r2SCAN gives Ta$_7$WSi$_{16}$ (P222) a formation energy from the elements of -0.4 eV atom⁻¹.